First-principles data

Compound  Case  Method  Remark  Result
Ge(111) surface with every top-layer Ge atom singly H-terminated  reaction Ge-H* + WF6 → Ge-WF5* + HF (ligand exchange on a hydrogen-ended surface), surface supercell of 1.25 nm²  transition-state theory on rev-vdW-DF2//r²SCAN+rVV10  not checked against measurements  log10 of the rate constant of crossing the barrier in s⁻¹ (from the adsorbed state, 300 °C) -2.7; log10 of the rate constant of crossing the barrier in s⁻¹ (from the adsorbed state, 400 °C) -0.6
TiN(111) terminated by a full O layer occupying the next N lattice sites, with one O in three bearing H  reaction O-H* + SiH3(NiPr2) → O-SiH3* + HNiPr2 (first ligand exchange), surface supercell of 0.93 nm²  transition-state theory on r²SCAN+rVV10  this method missed its lab check on barriers  log10 of the rate constant of crossing the barrier in s⁻¹ (from the adsorbed state, 100 °C) 6.5; log10 of the rate constant of crossing the barrier in s⁻¹ (from the adsorbed state, 200 °C) 7.8; log10 of the rate constant of crossing the barrier in s⁻¹ (from the adsorbed state, 300 °C) 8.6; log10 of the rate constant of crossing the barrier in s⁻¹ (from the adsorbed state, 400 °C) 9.2
α-cristobalite SiO2(101) with 4.9 Q3 silanols (single Si-OH) per nm²  reaction O-VOCl2* + NH3 → O-VOCl(NH2)* + HCl (co-reactant's ligand exchange; following O-H* + VOCl3 → O-VOCl2* + HCl; the grafted V is bonded to one O of the surface), surface supercell of 1.63 nm²  transition-state theory on rev-vdW-DF2//r²SCAN+rVV10  r2SCAN+rVV10 missed its lab check on barriers; the products lie above the transition state  log10 of the rate constant of crossing the barrier in s⁻¹ (from the adsorbed state, 300 °C) 5.5; log10 of the rate constant of crossing the barrier in s⁻¹ (from the adsorbed state, 400 °C) 6.6
clean InP(110) slab  reaction PH2C(CH3)3(g) → PHC(CH3)3* + H* (dissociative adsorption; PHC(CH3)3 goes to the In atom and H to the P atom) at two top atoms that face each other across a trough (bare In and bare P), simulation cell of area 1.47 nm²  transition-state theory on r²SCAN+rVV10  this method missed its lab check on barriers  log10 of the rate constant of crossing the barrier in s⁻¹ (from the adsorbed state, 400 °C) 8.3; log10 of the rate constant of crossing the barrier in s⁻¹ (from the adsorbed state, 550 °C) 9.1; log10 of the rate constant of crossing the barrier in s⁻¹ (from the adsorbed state, 700 °C) 9.7
a-Al2O3 with F at an areal density of 7.2 × 10¹⁴ cm⁻²  etch step HF(g) → F (on 1 Al) + H (on 1 O), with the surface's O-Al and O-Al parted (HF splitting its H-F bond, starting over Al and O), in-plane cell area of 1.11 nm²  transition-state theory on HSE06-D3(BJ)//r²SCAN+rVV10  not checked against measurements; one patch of a glass that a learned potential made; the surface is metastable, as it has a lower form  log10 of the rate constant of crossing the barrier in s⁻¹ (from the adsorbed state, 25 °C) 6.1; log10 of the rate constant of crossing the barrier in s⁻¹ (from the adsorbed state, 250 °C) 9.1; log10 of the rate constant of crossing the barrier in s⁻¹ (from the adsorbed state, 600 °C) 10.7
otherwise H-terminated Si(001)-(2×1)  reaction GeCl4(g) → GeCl3* + Cl* (dissociative adsorption) at neighbouring atoms of two dimers in one row (bare Si and bare Si), surface supercell of 2.36 nm²  transition-state theory on rev-vdW-DF2//r²SCAN+rVV10  r2SCAN+rVV10 missed its lab check on barriers; a lower path may exist  log10 of the rate constant of crossing the barrier in s⁻¹ (from the adsorbed state, 800 °C) 12.2; log10 of the rate constant of crossing the barrier in s⁻¹ (from the adsorbed state, 1000 °C) 12.2
Si0.5Ge0.5(100) with each Si–Ge dimer capped by OH at Si and H at Ge, alternating sides along the row  etch step (*Ge)2(*GeH)Si(OH) + HF(g) + HF(g) → (*Ge)(*GeH)SiF(OH) + *GeH + HF(g) (HF breaking the Si-Ge back bond, with a second HF as the proton's relay), Si site with initial bond lengths Si-O 1.66 Å and Si-Ge 2.39, 2.39, 2.46 Å, breaking the 2.39 Å bond, 1.22 nm² cell  transition-state theory on r²SCAN+rVV10  this method missed its lab check on barriers; one random arrangement of the alloy  log10 of the rate constant of crossing the barrier in s⁻¹ (from the adsorbed state, 25 °C) -8.9; log10 of the rate constant of crossing the barrier in s⁻¹ (from the adsorbed state, 250 °C) 0.3; log10 of the rate constant of crossing the barrier in s⁻¹ (from the adsorbed state, 600 °C) 5.3
hydroxylated hexagonal-phase La2O3 (0001) (OH coverage = 10.0 nm⁻²)  reaction O-H* + WF6 → O-WF5* + HF (first ligand exchange), surface supercell of 1.20 nm²  transition-state theory on HSE06-D3(BJ)//r²SCAN+rVV10  r2SCAN+rVV10 missed its lab check on barriers; a higher saddle may lie on the way; a more strongly bound state lies off this path; other bonds change too  log10 of the rate constant of crossing the barrier in s⁻¹ (from the adsorbed state, 100 °C) -2.6; log10 of the rate constant of crossing the barrier in s⁻¹ (from the adsorbed state, 200 °C) 0.3; log10 of the rate constant of crossing the barrier in s⁻¹ (from the adsorbed state, 300 °C) 2.1; log10 of the rate constant of crossing the barrier in s⁻¹ (from the adsorbed state, 400 °C) 3.4
bare monoclinic HfO2(-111)  reaction NH3 → NH2* + H* (dissociative adsorption), 1.31 nm² cell  transition-state theory on r²SCAN+rVV10  this method missed its lab check on barriers  log10 of the rate constant of crossing the barrier in s⁻¹ (from the adsorbed state, 100 °C) 4.9; log10 of the rate constant of crossing the barrier in s⁻¹ (from the adsorbed state, 200 °C) 6.4; log10 of the rate constant of crossing the barrier in s⁻¹ (from the adsorbed state, 300 °C) 7.4; log10 of the rate constant of crossing the barrier in s⁻¹ (from the adsorbed state, 400 °C) 8.1
(0001) surface of β-Si3N4 terminated by NH2 (6.0 nm⁻²) and NH (6.0 nm⁻²)  etch step (*N)2(*NH)Ge(NH2) + HCl(g) → (*N)2(*NH)GeCl + NH3(g) (HCl replacing NH2; Ge in place of the reacting Si atom), in-plane cell area of 1.50 nm²  transition-state theory on HSE06-D3(BJ)//r²SCAN+rVV10 with a ωB97M-V cluster correction  r2SCAN+rVV10 missed its lab check on barriers; a higher saddle may lie on the way; a proton is already shared or passed in the adsorbed state; the saddle covers only a later part of the step  log10 of the rate constant of crossing the barrier in s⁻¹ (from the adsorbed state, 25 °C) -9.7; log10 of the rate constant of crossing the barrier in s⁻¹ (from the adsorbed state, 250 °C) 0.1; log10 of the rate constant of crossing the barrier in s⁻¹ (from the adsorbed state, 600 °C) 5.3
fluorinated bixbyite In2O3(111), with 3.4 F per nm²  ligand transfer F* + SiCl2(CH3)2 → Cl* + SiFCl(CH3)2, which hands Cl to a top In atom (originally bonded to 3 O and 3 F), 1.78 nm² cell  transition-state theory on rev-vdW-DF2//r²SCAN+rVV10  r2SCAN+rVV10 missed its lab check on barriers; the reagent may bind far more strongly at the surface's O  log10 of the rate constant of crossing the barrier in s⁻¹ (from the adsorbed state, 150 °C) 1.3; log10 of the rate constant of crossing the barrier in s⁻¹ (from the adsorbed state, 250 °C) 3.2; log10 of the rate constant of crossing the barrier in s⁻¹ (from the adsorbed state, 350 °C) 4.5
clean germanium (001) surface with a 2×1 reconstruction  reaction S (adatom) + Ge (top layer) → S (top layer) + Ge (adatom) (an adatom's exchange into the top layer), surface supercell of 2.56 nm²  transition-state theory on RPBE//r²SCAN+rVV10  not checked against measurements  log10 of the rate constant of crossing the barrier in s⁻¹ (300 °C) 4.7; log10 of the rate constant of crossing the barrier in s⁻¹ (400 °C) 6.0; log10 of the rate constant of crossing the barrier in s⁻¹ (500 °C) 6.9
Cl/Ge(001)-(2×1)  reaction SiH2(g) + Cl* → SiH2Cl* (insertion in a surface bond) at a surface Sn atom next to Ge, surface supercell of 2.56 nm²  transition-state theory on r²SCAN+rVV10  not checked against measurements; a lower path may exist  log10 of the rate constant of crossing the barrier in s⁻¹ (from the adsorbed state, 300 °C) 10.3; log10 of the rate constant of crossing the barrier in s⁻¹ (from the adsorbed state, 400 °C) 10.6; log10 of the rate constant of crossing the barrier in s⁻¹ (from the adsorbed state, 500 °C) 10.8
(100) surface of HfF4  ligand transfer F* + Sn(CH3)4 → CH3* + SnF(CH3)3, which hands CH3 to a top Hf atom (originally bonded to 6 F), cell area 1.52 nm²  transition-state theory on ωB97M-V//r²SCAN+rVV10  r2SCAN+rVV10 missed its lab check on barriers; the products lie above the transition state  log10 of the rate constant of crossing the barrier in s⁻¹ (from the adsorbed state, 150 °C) 5.1; log10 of the rate constant of crossing the barrier in s⁻¹ (from the adsorbed state, 250 °C) 6.3; log10 of the rate constant of crossing the barrier in s⁻¹ (from the adsorbed state, 350 °C) 7.2
hydroxylated anatase TiO2(001) with 4.7 terminal OH/nm²  reaction O-H* + O-TiF3* → (O)2TiF2* + HF (later ligand exchange; following O-H* + TiF4 → O-TiF3* + HF; the grafted Ti is bonded to one O and one OH of the surface), surface supercell of 1.28 nm²  transition-state theory on ωB97M-V//r²SCAN+rVV10  r2SCAN+rVV10 missed its lab check on barriers; the products lie above the transition state  log10 of the rate constant of crossing the barrier in s⁻¹ (100 °C) 4.5; log10 of the rate constant of crossing the barrier in s⁻¹ (200 °C) 6.3; log10 of the rate constant of crossing the barrier in s⁻¹ (300 °C) 7.5; log10 of the rate constant of crossing the barrier in s⁻¹ (400 °C) 8.3
monoclinic ZrO2(-111) hydroxylated to 4.5 bridging OH/nm²  reaction O-H* + Ta(NMe2)5 → O-Ta(NMe2)4* + HNMe2 (first ligand exchange), simulation cell of area 1.33 nm²  transition-state theory on HSE06-D3(BJ)//r²SCAN+rVV10  r2SCAN+rVV10 missed its lab check on barriers  log10 of the rate constant of crossing the barrier in s⁻¹ (from the adsorbed state, 100 °C) 10.0; log10 of the rate constant of crossing the barrier in s⁻¹ (from the adsorbed state, 200 °C) 10.5; log10 of the rate constant of crossing the barrier in s⁻¹ (from the adsorbed state, 300 °C) 10.9; log10 of the rate constant of crossing the barrier in s⁻¹ (from the adsorbed state, 400 °C) 11.1
Ta(110) at a terrace loading of 4.9 Cl/nm²  etch step *TaO + *Cl → TaOCl(g) (the Ta is an adatom, and takes Cl from the terrace), cell area 1.23 nm²  transition-state theory on RPBE//r²SCAN+rVV10  not checked against measurements; a higher saddle may lie on the way; its electronic state is in doubt; other bonds change too; the products lie above the transition state  log10 of the rate constant of crossing the barrier in s⁻¹ (25 °C) 9.4; log10 of the rate constant of crossing the barrier in s⁻¹ (250 °C) 10.7; log10 of the rate constant of crossing the barrier in s⁻¹ (600 °C) 11.4
otherwise clean InAs(110) surface  reaction Cl* + H* → HCl(g) (recombinative desorption) at two top atoms that face each other across a trough (In-Cl and As-H), surface supercell of 1.57 nm²  transition-state theory on ωB97M-V//r²SCAN+rVV10  r2SCAN+rVV10 missed its lab check on barriers; the products lie above the transition state  log10 of the rate constant of crossing the barrier in s⁻¹ (400 °C) 7.4; log10 of the rate constant of crossing the barrier in s⁻¹ (550 °C) 8.3; log10 of the rate constant of crossing the barrier in s⁻¹ (700 °C) 8.9
hydroxylated wurtzite ZnO(10-10) with 3.0 terminal OH, 3.0 bridging OH and 3.0 H2O per nm²  reaction O-H* + SiH2Cl2 → O-SiH2Cl* + HCl (first ligand exchange), surface supercell of 1.34 nm²  transition-state theory on rev-vdW-DF2//r²SCAN+rVV10  r2SCAN+rVV10 missed its lab check on barriers; a higher saddle may lie on the way  log10 of the rate constant of crossing the barrier in s⁻¹ (from the adsorbed state, 300 °C) 7.3; log10 of the rate constant of crossing the barrier in s⁻¹ (from the adsorbed state, 400 °C) 8.2
otherwise clean GaN(10-10) surface  reaction C2H5* + H* → C2H6(g) (recombinative desorption) at two top atoms that face each other across a trough (Ga-C2H5 and N-H), surface supercell of 1.32 nm²  transition-state theory on ωB97M-V//r²SCAN+rVV10  r2SCAN+rVV10 missed its lab check on barriers  log10 of the rate constant of crossing the barrier in s⁻¹ (from the start of the path, 700 °C) 4.8; log10 of the rate constant of crossing the barrier in s⁻¹ (from the start of the path, 900 °C) 6.2; log10 of the rate constant of crossing the barrier in s⁻¹ (from the start of the path, 1100 °C) 7.2
amorphous Si2N2O terminated with 1.7 NH2, 3.4 OH and 3.4 NH groups per nm²  etch step (*NH)2(*O)Si(OH) + H2O(g) + H2O(g) → (*NH)(*O)Si(OH)2 + *NH2 + H2O(g) (H2O breaking the Si-N back bond, with a second H2O as the proton's relay), site: Si, initial bonds: O 1.62 Å, O 1.66 Å, N 1.70 Å, N 1.73 Å, bond broken: 1.73 Å, cell area: 1.18 nm²  transition-state theory on RPBE//r²SCAN+rVV10  r2SCAN+rVV10 missed its lab check on barriers; its edge-sharing tetrahedra may be unusually reactive; one patch of a glass that a learned potential made; one site of one small amorphous model; the surface is metastable, as it has a lower form  log10 of the rate constant of crossing the barrier in s⁻¹ (from the adsorbed state, 25 °C) -17.1; log10 of the rate constant of crossing the barrier in s⁻¹ (from the adsorbed state, 250 °C) -5.2; log10 of the rate constant of crossing the barrier in s⁻¹ (from the adsorbed state, 600 °C) 1.1
Pd(111) with 1.0 F per nm² on its terrace  etch step *Pd + *F → PdF(g) (the Pd is an adatom, and takes F from the terrace), 1.05 nm² cell  transition-state theory on r²SCAN+rVV10  not checked against measurements; a higher saddle may lie on the way; r2SCAN+rVV10's magnetism here may be an artefact; the products lie above the transition state  log10 of the rate constant of crossing the barrier in s⁻¹ (25 °C) 10.8; log10 of the rate constant of crossing the barrier in s⁻¹ (250 °C) 11.7; log10 of the rate constant of crossing the barrier in s⁻¹ (600 °C) 12.1
clean In-adatom InN(0001)-(2×2) surface  reaction B(C2H5)3(g) → B(C2H5)2* + C2H5* (dissociative adsorption; B(C2H5)2 goes to the In adatom and C2H5 to the In rest atom) at an adatom and the nearest rest atom (bare In and bare In), surface supercell of 1.30 nm²  transition-state theory on r²SCAN+rVV10  this method missed its lab check on barriers; its electronic state is in doubt; the path was followed in a higher electronic state; the surface has already gained unpaired spins  log10 of the rate constant of crossing the barrier in s⁻¹ (from the adsorbed state, 400 °C) 4.9; log10 of the rate constant of crossing the barrier in s⁻¹ (from the adsorbed state, 550 °C) 6.4; log10 of the rate constant of crossing the barrier in s⁻¹ (from the adsorbed state, 700 °C) 7.4
otherwise clean GaSb(110) surface  reaction Ga(CH3)2* → GaCH3* + CH3* (decomposition of an adsorbed fragment; the group's CH3 moves to a surface Ga atom that is three or more bonds from its site, and its Ga atom bonds to a surface Sb atom that is two bonds from its site) at two bonded surface atoms (Ga-CH3 and Sb-Ga(CH3)2), surface supercell of 1.58 nm²  transition-state theory on r²SCAN+rVV10  this method missed its lab check on barriers; a lower path may exist  log10 of the rate constant of crossing the barrier in s⁻¹ (from the start of the path, 400 °C) 5.3; log10 of the rate constant of crossing the barrier in s⁻¹ (from the start of the path, 550 °C) 6.6; log10 of the rate constant of crossing the barrier in s⁻¹ (from the start of the path, 700 °C) 7.5